{"compound": "otavite (CCdO3)", "method": "DFT-PBEsol", "shear modulus (VRH average) [GPa]": 35.21, "aggregate Young's modulus Y (VRH) [GPa]": 94.84, "elastic constant C11 [GPa]": 190.2, "elastic constant C12 [GPa]": 99.25, "elastic constant C13 [GPa]": 78.90}
{"compound": "monoclinic Ba4F2O3", "space_group": "C2/m", "method": "PET-OMAD-S (machine-learned potential)", "shear modulus (VRH average) [GPa]": 19.41, "aggregate Young's modulus Y (VRH) [GPa]": 51.61, "Poisson's ratio νH in the Hill approximation": 0.330, "isotropic aggregate VP [km/s]": 3.880, "transverse elastic wave velocity in the polycrystal [km/s]": 1.956, "θD from the mean sound velocity [K]": 229.2}
{"compound": "tetragonal AlCuHg2S4", "space_group": "I-4", "method": "PET-OMAD-S (machine-learned potential)", "shear modulus (VRH average) [GPa]": 21.92, "aggregate Young's modulus Y (VRH) [GPa]": 59.60, "elastic constant C11 [GPa]": 89.03, "elastic constant C12 [GPa]": 63.21, "elastic constant C13 [GPa]": 61.93, "elastic constant C33 [GPa]": 84.62}
{"compound": "tetragonal CdP4Si2Zn", "space_group": "I-4", "method": "SevenNet-l3i5 (machine-learned potential)", "shear modulus (VRH average) [GPa]": 32.68, "aggregate Young's modulus Y (VRH) [GPa]": 85.79, "elastic constant C11 [GPa]": 105.0, "elastic constant C12 [GPa]": 60.49, "elastic constant C13 [GPa]": 62.22, "elastic constant C33 [GPa]": 105.9}
{"compound": "monoclinic Na2ScSe4Y", "space_group": "P2/m", "method": "MACE-MPA-0 (machine-learned potential)", "shear modulus (VRH average) [GPa]": 25.05, "aggregate Young's modulus Y (VRH) [GPa]": 61.99, "Poisson's ratio νH in the Hill approximation": 0.238, "isotropic aggregate VP [km/s]": 4.196, "transverse elastic wave velocity in the polycrystal [km/s]": 2.462, "θD from the mean sound velocity [K]": 278.3}
{"compound": "cubic Cr6N2PdPt", "space_group": "Fm-3m", "method": "MACE-MPA-0 (machine-learned potential)", "shear modulus (VRH average) [GPa]": 85.04, "aggregate Young's modulus Y (VRH) [GPa]": 214.8, "largest normal-mode wavenumber at the simulation cell's Brillouin-zone center [1/cm]": 496.0, "Poisson's ratio νH in the Hill approximation": 0.263, "isotropic aggregate VP [km/s]": 5.282, "transverse elastic wave velocity in the polycrystal [km/s]": 2.997}
{"compound": "monoclinic O7Sc2Sn2", "space_group": "C2/m", "method": "MACE-MPA-0 (machine-learned potential)", "shear modulus (VRH average) [GPa]": 35.96, "aggregate Young's modulus Y (VRH) [GPa]": 97.12, "largest normal-mode wavenumber at the simulation cell's Brillouin-zone center [1/cm]": 881.9, "Poisson's ratio νH in the Hill approximation": 0.350, "isotropic aggregate VP [km/s]": 5.910, "transverse elastic wave velocity in the polycrystal [km/s]": 2.836}
{"compound": "hexagonal LuN2Nb", "space_group": "P63/mmc", "method": "PET-MAD-S 1.6 (machine-learned potential)", "shear modulus (VRH average) [GPa]": 161.3, "aggregate Young's modulus Y (VRH) [GPa]": 386.8, "elastic constant C11 [GPa]": 423.9, "elastic constant C12 [GPa]": 111.6, "elastic constant C13 [GPa]": 103.8, "elastic constant C33 [GPa]": 443.9}
{"compound": "orthorhombic GaN3Sc2", "space_group": "Immm", "method": "DFT-PBEsol", "shear modulus (VRH average) [GPa]": 127.1, "aggregate Young's modulus Y (VRH) [GPa]": 317.8, "Poisson's ratio νH in the Hill approximation": 0.251, "isotropic aggregate VP [km/s]": 8.549, "transverse elastic wave velocity in the polycrystal [km/s]": 4.931}
{"compound": "Mg3Ni2Pd4Sb3", "space_group": "Imm2", "method": "MACE-MPA-0 (machine-learned potential)", "shear modulus (VRH average) [GPa]": 27.09, "aggregate Young's modulus Y (VRH) [GPa]": 74.91, "largest normal-mode wavenumber at the simulation cell's Brillouin-zone center [1/cm]": 238.8, "ΔE_mix vs. Fm-3m MgPd2Sb and Fm-3m MgNi2Sb [meV/atom]": 19.09, "Poisson's ratio νH in the Hill approximation": 0.382, "isotropic aggregate VP [km/s]": 4.166}
{"compound": "ScGaAlN3", "space_group": "P-3m1", "method": "PET-OMAD-S (machine-learned potential)", "shear modulus (VRH average) [GPa]": 156.3, "aggregate Young's modulus Y (VRH) [GPa]": 380.8, "elastic constant C11 [GPa]": 459.5, "elastic constant C12 [GPa]": 123.3, "elastic constant C13 [GPa]": 88.10, "elastic constant C33 [GPa]": 509.3}
{"compound": "monoclinic H4Hf2SSe3", "space_group": "Cm", "method": "HSE06+D3(BJ)", "shear modulus (VRH average) [GPa]": 14.99, "aggregate Young's modulus Y (VRH) [GPa]": 35.89, "Poisson's ratio νH in the Hill approximation": 0.197, "isotropic aggregate VP [km/s]": 2.718, "transverse elastic wave velocity in the polycrystal [km/s]": 1.669, "θD from the mean sound velocity [K]": 204.0}
{"compound": "cubic MoRuVW", "space_group": "F-43m", "method": "PET-OMAD-S (machine-learned potential)", "shear modulus (VRH average) [GPa]": 105.3, "aggregate Young's modulus Y (VRH) [GPa]": 278.9, "elastic constant C11 [GPa]": 400.9, "elastic constant C12 [GPa]": 196.0, "elastic constant C44 [GPa]": 107.3, "Poisson's ratio νH in the Hill approximation": 0.324}
{"compound": "trigonal Lu5O9Y", "space_group": "P31m", "method": "SevenNet-0 (machine-learned potential)", "shear modulus (VRH average) [GPa]": 38.08, "aggregate Young's modulus Y (VRH) [GPa]": 105.9, "elastic constant C11 [GPa]": 262.2, "elastic constant C12 [GPa]": 157.0, "elastic constant C13 [GPa]": 113.1, "elastic constant C33 [GPa]": 193.0}
{"compound": "hexagonal NbPV", "space_group": "P-62m", "method": "MACE-MPA-0 (machine-learned potential)", "shear modulus (VRH average) [GPa]": 120.8, "aggregate Young's modulus Y (VRH) [GPa]": 312.8, "elastic constant C11 [GPa]": 402.2, "elastic constant C12 [GPa]": 155.9, "elastic constant C13 [GPa]": 203.5, "elastic constant C33 [GPa]": 356.4}
{"compound": "tetragonal Cs2H4Pb", "space_group": "I4/mmm", "method": "PBEsol+SOC", "shear modulus (VRH average) [GPa]": 10.06, "aggregate Young's modulus Y (VRH) [GPa]": 25.36, "elastic constant C11 [GPa]": 43.25, "elastic constant C12 [GPa]": 10.42, "elastic constant C13 [GPa]": 6.10, "elastic constant C33 [GPa]": 30.00}